Computed values

When Fe2MgCl8 (space group C2/m, monoclinic) is calculated with HSE06, the size of the largest magnetic moment inside any iron atomic sphere is 3.90 μB and the size of the largest magnetic moment inside any chlorine atomic sphere is 0.20 μB. When Sc2MgI6 (space group C2/m, monoclinic) is calculated with HSE06, the size of the largest magnetic moment inside any scandium atomic sphere is 0.60 μB. We ran HSE06 on inverse spinel Fe2NiO4 (space group Imma, orthorhombic) and found that its size of the largest magnetic moment inside any iron atomic sphere is 4.01 μB and its size of the largest magnetic moment inside any nickel atomic sphere is 1.67 μB. In the lab, Fe2NiO4 (Fd-3m) shows an ordered moment of 2.22 μB (for Ni, octahedral site, neutron diffraction). In the lab, Fe2NiO4 (inverse spinel, Fd-3m) shows an ordered moment of 4.73 μB (for Fe, octahedral B site, neutron diffraction). When Li8Mn2Pa2O11 (space group P1) is calculated with HSE06, the size of the largest magnetic moment inside any manganese atomic sphere is 4.18 μB. When ZnNiSnO4 (space group Imma) is calculated with HSE06, the size of the largest magnetic moment inside any nickel atomic sphere is 1.71 μB. We ran HSE06 on Mn2O3F (space group Amm2, orthorhombic) and found that its size of the largest magnetic moment inside any manganese atomic sphere is 3.36 μB. When perovskite MnNaF3 is calculated with HSE06, the size of the largest magnetic moment inside any manganese atomic sphere is 4.26 μB. When Ti2O3 (space group Immm, orthorhombic) is calculated with HSE06, the size of the largest magnetic moment inside any titanium atomic sphere is 0.64 μB. We ran HSE06 on CrIn2F5 (space group C2/m, monoclinic) and found that its size of the largest magnetic moment inside any chromium atomic sphere is 2.42 μB. We ran HSE06 on AgCrSe2O6 (space group Pna21, orthorhombic) and found that its size of the largest magnetic moment inside any chromium atomic sphere is 2.46 μB. We ran HSE06 on KAg5F8 (space group P1) and found that its size of the largest magnetic moment inside any silver atomic sphere is 0.57 μB and its size of the largest magnetic moment inside any fluorine atomic sphere is 0.12 μB. When CsAgYBr6 (space group C2) is calculated with HSE06, the size of the largest magnetic moment inside any silver atomic sphere is 0.33 μB and the size of the largest magnetic moment inside any bromine atomic sphere is 0.14 μB.